When berndtite (stannic sulfide) (space group P-3m1) (temperature: 600, bands: hse06, doping: 19) is calculated with Boltzmann transport at a constant relaxation time (r²SCAN's bands fitted to HSE06's, with spin-orbit coupling), the p-type Seebeck coefficient S (10¹⁹ cm⁻³, 600 K, CRTA) is 492 uV/K, the transport effective mass at a hole density of 10¹⁹ cm⁻³ and 600 K is 1.01 m₀, the hole Fermi-surface complexity factor (carrier density 10¹⁹ cm⁻³, T = 600 K) is 3.4, the maximum p-type power factor at 600 K (τ = 10 fs) is 42.8 μW/(cm K²), the best-axis power factor S²σ at optimal hole doping at 600 K for a relaxation time of 10 fs is 57.0 μW/(cm K²) and the p-type power factor anisotropy at 600 K (best-axis peak over worst-axis value at the same doping) is 2.2.

We ran Boltzmann transport at a constant relaxation time (r²SCAN's bands fitted to HSE06's, with spin-orbit coupling) on AgGaTeSe (space group Cc) (temperature: 600, bands: hse06, doping: 19) and found that its p-type Seebeck coefficient S (10¹⁹ cm⁻³, 600 K, CRTA) is 334 uV/K, its transport effective mass at a hole density of 10¹⁹ cm⁻³ and 600 K is 0.57 m₀, its hole Fermi-surface complexity factor (carrier density 10¹⁹ cm⁻³, T = 600 K) is 1.3, its maximum p-type power factor at 600 K (τ = 10 fs) is 20.8 μW/(cm K²), its best-axis power factor S²σ at optimal hole doping at 600 K for a relaxation time of 10 fs is 32.4 μW/(cm K²) and its p-type power factor anisotropy at 600 K (best-axis peak over worst-axis value at the same doping) is 2.4.

When Cu2HgSiS4 (space group I-42m) (temperature: 600, bands: hse06, doping: 19) is calculated with Boltzmann transport at a constant relaxation time (r²SCAN's bands fitted to HSE06's, with spin-orbit coupling), the p-type Seebeck coefficient S (10¹⁹ cm⁻³, 600 K, CRTA) is 527 uV/K, the transport effective mass at a hole density of 10¹⁹ cm⁻³ and 600 K is 1.04 m₀, the hole Fermi-surface complexity factor (carrier density 10¹⁹ cm⁻³, T = 600 K) is 5.0, the maximum p-type power factor at 600 K (τ = 10 fs) is 63.5 μW/(cm K²), the best-axis power factor S²σ at optimal hole doping at 600 K for a relaxation time of 10 fs is 72.5 μW/(cm K²) and the p-type power factor anisotropy at 600 K (best-axis peak over worst-axis value at the same doping) is 1.6.

We ran Boltzmann transport at a constant relaxation time (r²SCAN's bands fitted to HSE06's, with spin-orbit coupling) on Cu2ZrSe2S (space group C2/m) (temperature: 600, bands: hse06, doping: 19) and found that its p-type Seebeck coefficient S (10¹⁹ cm⁻³, 600 K, CRTA) is 386 uV/K, its transport effective mass at a hole density of 10¹⁹ cm⁻³ and 600 K is 0.73 m₀, its hole Fermi-surface complexity factor (carrier density 10¹⁹ cm⁻³, T = 600 K) is 1.6, its maximum p-type power factor at 600 K (τ = 10 fs) is 21.7 μW/(cm K²), its best-axis power factor S²σ at optimal hole doping at 600 K for a relaxation time of 10 fs is 40.9 μW/(cm K²) and its p-type power factor anisotropy at 600 K (best-axis peak over worst-axis value at the same doping) is 5.0.

When Ba4VN4 (space group P-1) (temperature: 600, bands: hse06, doping: 19) is calculated with Boltzmann transport at a constant relaxation time (r²SCAN's bands fitted to HSE06's, with spin-orbit coupling), the p-type Seebeck coefficient S (10¹⁹ cm⁻³, 600 K, CRTA) is 336 uV/K, the transport effective mass at a hole density of 10¹⁹ cm⁻³ and 600 K is 1.40 m₀, the hole Fermi-surface complexity factor (carrier density 10¹⁹ cm⁻³, T = 600 K) is 1.4, the maximum p-type power factor at 600 K (τ = 10 fs) is 15.6 μW/(cm K²), the best-axis power factor S²σ at optimal hole doping at 600 K for a relaxation time of 10 fs is 35.2 μW/(cm K²) and the p-type power factor anisotropy at 600 K (best-axis peak over worst-axis value at the same doping) is 16.0.

When BaIn2Sb4 (space group Pnma) (temperature: 600, bands: hse06, doping: 19) is calculated with Boltzmann transport at a constant relaxation time (r²SCAN's bands fitted to HSE06's, with spin-orbit coupling), the p-type Seebeck coefficient S (10¹⁹ cm⁻³, 600 K, CRTA) is 264 uV/K, the transport effective mass at a hole density of 10¹⁹ cm⁻³ and 600 K is 0.55 m₀, the hole Fermi-surface complexity factor (carrier density 10¹⁹ cm⁻³, T = 600 K) is 0.6, the maximum p-type power factor at 600 K (τ = 10 fs) is 6.5 μW/(cm K²), the best-axis power factor S²σ at optimal hole doping at 600 K for a relaxation time of 10 fs is 20.8 μW/(cm K²) and the p-type power factor anisotropy at 600 K (best-axis peak over worst-axis value at the same doping) is 25.9.

We ran Boltzmann transport at a constant relaxation time (r²SCAN's bands fitted to HSE06's, with spin-orbit coupling) on K5AuI4 (space group I4/mmm) (temperature: 600, bands: hse06, doping: 19) and found that its p-type Seebeck coefficient S (10¹⁹ cm⁻³, 600 K, CRTA) is 528 uV/K, its transport effective mass at a hole density of 10¹⁹ cm⁻³ and 600 K is 5.62 m₀, its hole Fermi-surface complexity factor (carrier density 10¹⁹ cm⁻³, T = 600 K) is 0.4, its maximum p-type power factor at 600 K (τ = 10 fs) is 9.0 μW/(cm K²), its best-axis power factor S²σ at optimal hole doping at 600 K for a relaxation time of 10 fs is 13.5 μW/(cm K²) and its p-type power factor anisotropy at 600 K (best-axis peak over worst-axis value at the same doping) is 64.8.

We ran Boltzmann transport at a constant relaxation time (r²SCAN's bands fitted to HSE06's, with spin-orbit coupling) on Na3BP2 (space group P21/c) (temperature: 600, bands: hse06, doping: 19) and found that its p-type Seebeck coefficient S (10¹⁹ cm⁻³, 600 K, CRTA) is 436 uV/K, its transport effective mass at a hole density of 10¹⁹ cm⁻³ and 600 K is 1.45 m₀, its hole Fermi-surface complexity factor (carrier density 10¹⁹ cm⁻³, T = 600 K) is 1.0, its maximum p-type power factor at 600 K (τ = 10 fs) is 13.8 μW/(cm K²), its best-axis power factor S²σ at optimal hole doping at 600 K for a relaxation time of 10 fs is 23.0 μW/(cm K²) and its p-type power factor anisotropy at 600 K (best-axis peak over worst-axis value at the same doping) is 3.7.

We ran Boltzmann transport at a constant relaxation time (r²SCAN's bands fitted to HSE06's, with spin-orbit coupling) on BaSr2AlO4F (space group I4/mcm) (temperature: 600, bands: hse06, doping: 19) and found that its p-type Seebeck coefficient S (10¹⁹ cm⁻³, 600 K, CRTA) is 551 uV/K, its transport effective mass at a hole density of 10¹⁹ cm⁻³ and 600 K is 2.29 m₀, its hole Fermi-surface complexity factor (carrier density 10¹⁹ cm⁻³, T = 600 K) is 2.0, its maximum p-type power factor at 600 K (τ = 10 fs) is 30.1 μW/(cm K²), its best-axis power factor S²σ at optimal hole doping at 600 K for a relaxation time of 10 fs is 30.9 μW/(cm K²) and its p-type power factor anisotropy at 600 K (best-axis peak over worst-axis value at the same doping) is 1.1.

We ran Boltzmann transport at a constant relaxation time (r²SCAN's bands fitted to HSE06's, with spin-orbit coupling) on Ca2AsI (space group R-3m) (temperature: 600, bands: hse06, doping: 19) and found that its p-type Seebeck coefficient S (10¹⁹ cm⁻³, 600 K, CRTA) is 440 uV/K, its transport effective mass at a hole density of 10¹⁹ cm⁻³ and 600 K is 1.76 m₀, its hole Fermi-surface complexity factor (carrier density 10¹⁹ cm⁻³, T = 600 K) is 0.8, its maximum p-type power factor at 600 K (τ = 10 fs) is 23.5 μW/(cm K²), its best-axis power factor S²σ at optimal hole doping at 600 K for a relaxation time of 10 fs is 36.6 μW/(cm K²) and its p-type power factor anisotropy at 600 K (best-axis peak over worst-axis value at the same doping) is 52.7.

We ran Boltzmann transport at a constant relaxation time (r²SCAN's bands fitted to HSE06's, with spin-orbit coupling) on GeSi7 (space group P-43m) (temperature: 600, bands: hse06, doping: 19) and found that its p-type Seebeck coefficient S (10¹⁹ cm⁻³, 600 K, CRTA) is 396 uV/K, its transport effective mass at a hole density of 10¹⁹ cm⁻³ and 600 K is 0.36 m₀, its hole Fermi-surface complexity factor (carrier density 10¹⁹ cm⁻³, T = 600 K) is 5.2, its maximum p-type power factor at 600 K (τ = 10 fs) is 40.9 μW/(cm K²), its best-axis power factor S²σ at optimal hole doping at 600 K for a relaxation time of 10 fs is 40.9 μW/(cm K²) and its p-type power factor anisotropy at 600 K (best-axis peak over worst-axis value at the same doping) is 1.0.

When CaIr2P2 (space group P3221) (temperature: 600, bands: hse06, doping: 19) is calculated with Boltzmann transport at a constant relaxation time (r²SCAN's bands fitted to HSE06's, with spin-orbit coupling), the p-type Seebeck coefficient S (10¹⁹ cm⁻³, 600 K, CRTA) is 492 uV/K, the transport effective mass at a hole density of 10¹⁹ cm⁻³ and 600 K is 1.39 m₀, the hole Fermi-surface complexity factor (carrier density 10¹⁹ cm⁻³, T = 600 K) is 2.5, the maximum p-type power factor at 600 K (τ = 10 fs) is 29.7 μW/(cm K²), the best-axis power factor S²σ at optimal hole doping at 600 K for a relaxation time of 10 fs is 56.3 μW/(cm K²) and the p-type power factor anisotropy at 600 K (best-axis peak over worst-axis value at the same doping) is 3.5.

We ran Boltzmann transport at a constant relaxation time (r²SCAN's bands fitted to HSE06's, with spin-orbit coupling) on Sr5Bi2Te2S6 (space group P-3m1) (temperature: 600, bands: hse06, doping: 19) and found that its p-type Seebeck coefficient S (10¹⁹ cm⁻³, 600 K, CRTA) is 342 uV/K, its transport effective mass at a hole density of 10¹⁹ cm⁻³ and 600 K is 1.72 m₀, its hole Fermi-surface complexity factor (carrier density 10¹⁹ cm⁻³, T = 600 K) is 0.3, its maximum p-type power factor at 600 K (τ = 10 fs) is 3.5 μW/(cm K²), its best-axis power factor S²σ at optimal hole doping at 600 K for a relaxation time of 10 fs is 5.2 μW/(cm K²) and its p-type power factor anisotropy at 600 K (best-axis peak over worst-axis value at the same doping) is 1000.

We ran Boltzmann transport at a constant relaxation time (r²SCAN's bands fitted to HSE06's, with spin-orbit coupling) on Ga4SnSb2Te (space group I-42m) (temperature: 600, bands: hse06, doping: 19) and found that its p-type Seebeck coefficient S (10¹⁹ cm⁻³, 600 K, CRTA) is 305 uV/K, its transport effective mass at a hole density of 10¹⁹ cm⁻³ and 600 K is 0.36 m₀, its hole Fermi-surface complexity factor (carrier density 10¹⁹ cm⁻³, T = 600 K) is 1.8, its maximum p-type power factor at 600 K (τ = 10 fs) is 14.3 μW/(cm K²), its best-axis power factor S²σ at optimal hole doping at 600 K for a relaxation time of 10 fs is 14.5 μW/(cm K²) and its p-type power factor anisotropy at 600 K (best-axis peak over worst-axis value at the same doping) is 1.0.

We ran Boltzmann transport at a constant relaxation time (r²SCAN's bands fitted to HSE06's, with spin-orbit coupling) on half-Heusler ScNiSb (temperature: 600, bands: hse06, doping: 19) and found that its p-type Seebeck coefficient S (10¹⁹ cm⁻³, 600 K, CRTA) is 296 uV/K, its transport effective mass at a hole density of 10¹⁹ cm⁻³ and 600 K is 0.41 m₀, its hole Fermi-surface complexity factor (carrier density 10¹⁹ cm⁻³, T = 600 K) is 2.7, its maximum p-type power factor at 600 K (τ = 10 fs) is 23.5 μW/(cm K²), its best-axis power factor S²σ at optimal hole doping at 600 K for a relaxation time of 10 fs is 23.5 μW/(cm K²) and its p-type power factor anisotropy at 600 K (best-axis peak over worst-axis value at the same doping) is 1.0.

When α-diarsenic tritelluride (space group C2/m) (temperature: 600, bands: hse06, doping: 19) is calculated with Boltzmann transport at a constant relaxation time (r²SCAN's bands fitted to HSE06's, with spin-orbit coupling), the p-type Seebeck coefficient S (10¹⁹ cm⁻³, 600 K, CRTA) is 369 uV/K, the transport effective mass at a hole density of 10¹⁹ cm⁻³ and 600 K is 0.38 m₀, the hole Fermi-surface complexity factor (carrier density 10¹⁹ cm⁻³, T = 600 K) is 3.5, the maximum p-type power factor at 600 K (τ = 10 fs) is 27.0 μW/(cm K²), the best-axis power factor S²σ at optimal hole doping at 600 K for a relaxation time of 10 fs is 45.8 μW/(cm K²) and the p-type power factor anisotropy at 600 K (best-axis peak over worst-axis value at the same doping) is 3.0.

We ran Boltzmann transport at a constant relaxation time (r²SCAN's bands fitted to HSE06's, with spin-orbit coupling) on BiSb3Te6 (space group R3m) (temperature: 600, bands: hse06, doping: 19) and found that its p-type Seebeck coefficient S (10¹⁹ cm⁻³, 600 K, CRTA) is 172 uV/K, its transport effective mass at a hole density of 10¹⁹ cm⁻³ and 600 K is 0.11 m₀, its hole Fermi-surface complexity factor (carrier density 10¹⁹ cm⁻³, T = 600 K) is 11.6, its maximum p-type power factor at 600 K (τ = 10 fs) is 38.4 μW/(cm K²), its best-axis power factor S²σ at optimal hole doping at 600 K for a relaxation time of 10 fs is 44.6 μW/(cm K²) and its p-type power factor anisotropy at 600 K (best-axis peak over worst-axis value at the same doping) is 1.7.

When In6Se7 (space group P2_1/m) (temperature: 600, bands: hse06, doping: 19) is calculated with Boltzmann transport at a constant relaxation time (r²SCAN's bands fitted to HSE06's, with spin-orbit coupling), the p-type Seebeck coefficient S (10¹⁹ cm⁻³, 600 K, CRTA) is 265 uV/K, the transport effective mass at a hole density of 10¹⁹ cm⁻³ and 600 K is 0.46 m₀, the hole Fermi-surface complexity factor (carrier density 10¹⁹ cm⁻³, T = 600 K) is 0.9, the maximum p-type power factor at 600 K (τ = 10 fs) is 6.7 μW/(cm K²), the best-axis power factor S²σ at optimal hole doping at 600 K for a relaxation time of 10 fs is 10.8 μW/(cm K²) and the p-type power factor anisotropy at 600 K (best-axis peak over worst-axis value at the same doping) is 18.1.